Simulation summary

rigid-ion Morse (force field) gives rhombohedral CoNiTi2O6 (space group No. 146) (remark: not the ground state) a bulk modulus B0 of 165 GPa.

PBEsol+D3(BJ) predicts that a (010)-oriented surface of monoclinic BaSbCl (space group No. 9) (5.3 Å thick film) (remark: doubtful: the cells may differ in a second way, such as a distortion that only some of them made, so their differences needn't come from the stated change) has an electron affinity (EA) of 4.1 eV.

r2SCAN gives orthorhombic CdSnAsP (space group No. 24) a ΔE_mix vs. I-42d CdSnP2 and I-42d CdSnAs2 of 4.521 meV atom⁻¹.

HSEsol gives a (11-20)-oriented surface of trigonal SnSi2CGe2 (space group No. 156) (3.8 Å thick film) a calculated direct band gap of 1.371 eV.

PET-MAD-S 1.6 (machine-learned potential) gives monoclinic Cd2Al4Se5S3 (space group No. 8) a formation energy of -1.0 eV per atom.

PBE+D3(BJ) gives 3R-TaS2 a lattice parameter along the a axis of 3.300 Å, a lattice parameter c of 17.84 Å, a mass density of 7.253 g cm⁻³, a mean distance to the closest neighbouring atom of 2.468 Å and a mean spacing of neighbouring layers of 5.948 Å. When it is measured, a = 3.32, c = 17.9 Å (3R). When TaS2 (hexagonal, P63/mmc) is measured, the density is 6.86 g/cm³.

optB88-vdW gives a (100) thin film of InBi (ca. 7 Å thick, outermost bismuth exchanged for antimony) a workfunction of 4.3 eV.

PBE gives a (11-20)-oriented surface of hexagonal Cr2CO (space group No. 187) (6.8 Å thick film) (remark: doubtful) a workfunction of 4.3 eV.

PET-MAD-S 1.6+D3(BJ) (machine-learned potential) gives trigonal InAl5As6 (space group No. 156) a cell volume per atom of 23 Å³/atom.

SevenNet-l3i5 (machine-learned potential) gives Ag_Li^× (next to 8 Li) in cubic Li3Ag (space group No. 225) (32-atom simulation cell, Li-rich chemical potentials) a defect formation energy of 0.4 eV.

PBE+U predicts that Ti2SnSi3O12 (space group P1) (remark: doubtful: it includes the strain energy of another functional's geometry) has a ΔE_mix vs. P2 TiSiO4 and P2 SnSiO4 of -0.995 meV atom⁻¹.

PET-OMAD-S (machine-learned potential) predicts that monoclinic AlAs (space group No. 12) has a highest Γ-point phonon frequency of the simulation cell of 381.5 cm^-1.

PBE gives a (010)-oriented surface of orthorhombic HfMo (space group No. 65) (14.7 Å thick film) a workfunction of 4.0 eV.

PBE+D4 gives a two-dimensional crystal of Sb2Te3 an ionization energy of 5.0 eV.

LDA predicts that monoclinic Ta2NbAl9 (space group No. 12) has a lattice parameter along the a axis of 13.69 Å, a b-axis lattice constant of 5.376 Å and a lattice parameter c of 5.020 Å.

LDA predicts that Ge substituting for Si in fluorite-type CoSi2 (space group Fm-3m) (1 in 16) has a D(E) averaged from about 0.4 eV below to about 0.4 eV above EF of 0.375 states/eV per atom.

PBE+D3(BJ) gives Zn_Al (site 2 of 4) in trigonal Al4Te2SeS (space group No. 156) (substituted fraction x = 1/16) a substitutional energy of 0.7 eV.

r2SCAN gives a (11-20)-oriented surface of trigonal In2GaSb3 (space group No. 156) (6.8 Å thick film) (remark: doubtful: it includes the strain energy of another functional's geometry) a surface energy of 0.5 J/m^2.

HSE06@PBE gives a (0001)-oriented surface of hexagonal K3P (space group No. 194) (15.2 Å thick film) an ionization energy of 2.5 eV.

PBEsol predicts that the (110) surface of MoReS2Te2 (space group Imm2) (5.0 Å film) has a D(E) averaged from about 0.2 eV below to about 0.2 eV above EF of 0.472 states/eV per atom.

r2SCAN predicts that the (0001) surface of Li2AgGe (space group R-3m) (14.4 Å film) has a workfunction of 2.7 eV.

PBE+D3(BJ) predicts that a sheet of Sb2SeTe2 (space group R-3m) (3 layers) has a cleavage energy of 0.5 J/m^2.

PBEsol gives FeAg3 (space group Pm-3m) (remark: not the ground state) a formation energy of 0.4 eV per atom.

PBEsol gives LiC6 (space group P6/mmm) (under -3% of biaxial strain in the (0001) plane) (remark: doubtful) a D(E) averaged from about 0.4 eV below to about 0.4 eV above EF of 0.166 states/eV per atom.